First-principles data

At the r2SCAN level, calcite-type strontium carbonate (R-3c) shows a shear modulus of 22 GPa and a Young's modulus of 59 GPa. Measurements on SrCO3 (strontianite (aragonite type), Pnma) find a shear modulus of 32 GPa (single crystal, 298 K, aggregate from single-crystal stiffnesses, Brillouin spectroscopy).

According to r2SCAN, Ag7Ga6Te13 (C2) has a shear modulus of 15 GPa and a Young's modulus of 41 GPa.

At the r2SCAN+rVV10 level, rhombohedral Mg27Te16Se7S4 (R3m) shows a shear modulus of 15 GPa and a Young's modulus of 41 GPa.

At the r2SCAN level, monoclinic Hf3Pd4As4 (hafnium palladium arsenide) (Pm) shows a shear modulus of 55 GPa and a Young's modulus of 146 GPa.